DFT results

Task: estimate the r2SCAN meta-GGA result for the 193Ir Mössbauer spectrum of Ti2TaIr (P42/mmc).
Answer: isomer shift against Ir metal (Ir) 1.80 mm/s